| Formula | System | Theory | Remark | ΔE_sol per Ce, C1 CeO2 → m-ZrO2 [eV per Ce] | Magnitude of the dopant-induced change in the vacuum potential step across the slab [eV] |
|---|---|---|---|---|---|
| t-ZrO2 (101) slab in vacuum (P42/nmc, 6 cation layers) | indexed on a 3.6 × 3.6 × 5.2 Å cell, bare, doped with 1 Ce for Zr per 45 Å² cell, dopants in the middle layers | PBEsol on r²SCAN+rVV10 geometries | not checked against measurements | 0.285 | 0.01 |